DFT results

We ran r2SCAN on a neutral Pt-on-La antisite in La2NiPtO6 (C2/m) (30-atom cell) (remark: not the ground state) and found that its largest spin moment on one atom is 1.620 μB.

We ran PBEsol on the point defect Br<sub>Cl</sub> (2-fold site) in H<sub>8</sub>CdCuO<sub>4</sub>Cl<sub>4</sub> (P-1) (1 out of 12) and found that its largest spin moment on one atom is 0.582 μB.

We ran HSE06 on BaRuPtO<sub>6</sub> (P312) and found that its largest spin moment on one atom is 1.502 μB.

When PuOF (P4/nmm) is calculated with PBEsol+SOC, the largest spin moment on one atom is 4.637 μB and the largest orbital moment on one atom, in size is 2.546 μB.

We ran HSE06 on W<sub>3</sub>ReSSe<sub>7</sub> (Pm) and found that its largest spin moment on one atom is 0.564 μB.

We ran rev-vdW-DF2 on CdCl2-type CoCl<sub>2</sub> and found that its largest spin moment on one atom is 2.481 μB. Experimentally, CoCl2 (R-3m) has an ordered moment of 3 μB (rhombohedral, for Co, neutron diffraction).

We ran HSE12s on a 2D sheet of HfMoSn<sub>2</sub>Se<sub>8</sub> (C2/m) (2-layer stack) (remark: not the ground state) and found that its largest spin moment on one atom is 1.634 μB.

When K<sub>3</sub>TiCl<sub>6</sub> (R-3) is calculated with r²SCAN+D3(BJ)-ATM, the largest spin moment on one atom is 0.877 μB.

We ran HSE06 on a thin (11-20)-oriented layer of Ru<sub>2</sub>Co<sub>2</sub>NiAl<sub>5</sub> (approximately 8 Å thick, indexed in the ordered unit cell, with Si on the outermost Al sites) (remark: doubtful) and found that its largest spin moment on one atom is 1.581 μB.

When the (100) UAsTe surface (P4/nmm) (4.1 Å thick film) is calculated with PBEsol+SOC (remark: doubtful), the largest spin moment on one atom is 0.735 μB and the largest orbital moment on one atom, in size is 1.520 μB.

When SrSm<sub>2</sub>Al<sub>2</sub>O<sub>7</sub> (I4/mmm) is calculated with LDA+U, the largest spin moment on one atom is 5.079 μB.

We ran mTASK on Mn2GeI6 (P-31m) (remark: not the ground state) and found that its largest spin moment on one atom is 4.653 μB.

We ran r²SCAN+rVV10 on BiInMn<sub>2</sub>O<sub>6</sub> (R3) and found that its largest spin moment on one atom is 4.010 μB.

When ilmenite NiTiO<sub>3</sub> (R-3) is calculated with EV93 (remark: not the ground state), the largest spin moment on one atom is 1.571 μB. Experimentally, it has an ordered moment of 2.2 μB (trigonal, for Ni, 4.2 K).

We ran HSE06 on the (10-10) Li<sub>3</sub>CeSb<sub>2</sub> surface (P-3m1) (11.8 Å thick film) and found that its largest spin moment on one atom is 0.993 μB.

We ran SOGGA on NaAl11N12 (R3) (far pair) (remark: doubtful: the cells may be in different spin or electronic states, so their differences needn't come from the stated change) and found that its largest spin moment on one atom is 0.036 μB.

We ran r2SCAN on the (11-20) BaNbRhO<sub>6</sub> surface (P312) (5.3 Å thick film) and found that its largest spin moment on one atom is 0.000 μB.

We ran HSE06 on the (11-20) surface of KGeVCl6 (P312) (9.8 Å film) (remark: doubtful: the result may have an error that comes from the set-up or the analysis) and found that its largest spin moment on one atom is 1.816 μB.

When the point defect Ti<sub>V</sub> in VRu<sub>2</sub>Si (P4/mmm) (1 out of 8) is calculated with HISS, the largest spin moment on one atom is 1.464 μB.

We ran PBEsol on the (001) Ca<sub>2</sub>RhF<sub>8</sub> surface (C2/m) (8.5 Å thick film) and found that its largest spin moment on one atom is 0.567 μB.

When calcite-type FeBO<sub>3</sub> is calculated with PBEsol+U, the largest spin moment on one atom is 3.946 μB. In the lab, it shows an ordered moment of 4.7 μB (for Fe, 77 K).

When the (001) MnAu<sub>2</sub>Ag<sub>6</sub> surface (C2/m) (6.0 Å thick film) is calculated with EV93, the largest spin moment on one atom is 4.032 μB.

When a (001) film of NdTeCl (about 8 Å thick) is calculated with PBEsol, the largest spin moment on one atom is 3.018 μB.

We ran r2SCAN on the (010) surface of V2Se3 (Cm) (10.3 Å film) and found that its largest spin moment on one atom is 2.203 μB.

When Y<sub>5</sub>Ru<sub>2</sub>O<sub>12</sub> (C2/m) is calculated with r2SCAN (remark: doubtful: differences from other cells or methods may come from unequal k-meshes, smearings or other settings), the largest spin moment on one atom is 1.774 μB.

We ran vdW-DF2 on a 2D sheet of KOsOCl<sub>4</sub> (C2/m) (2-layer stack) (remark: doubtful) and found that its largest spin moment on one atom is 0.000 μB.

We ran r²SCAN+SOC on a sheet of Fe2Ga2S5 (P63/mmc) (1 layer) (remark: not the ground state) and found that its largest spin moment on one atom is 3.544 μB and its largest orbital moment on one atom, in size is 0.087 μB.

We ran TASK on a sheet of FeWO4Cl (P4/nmm) (2 layers) (remark: not the ground state) and found that its largest spin moment on one atom is 4.207 μB.

When Mo substituting for Sn in LiNbO3-type ZnSnO3 (R3c) (1 in 8) is calculated with PBEsol (remark: doubtful: two programs disagree under PBEsol), the largest spin moment on one atom is 1.442 μB.

We ran PBEsol on a 2D sheet of MnS<sub>2</sub> (remark: doubtful: the moment doesn't fit the electron count, so bands are partly filled on this k-mesh) and found that its largest spin moment on one atom is 2.616 μB.

We ran r2SCAN on KCr<sub>5</sub>S<sub>8</sub> (C2/m) (remark: not the ground state) and found that its largest spin moment on one atom is 2.910 μB.

When CaCo<sub>4</sub>Cu<sub>3</sub>O<sub>12</sub> (Im-3) is calculated with HSE06, the largest spin moment on one atom is 0.073 μB.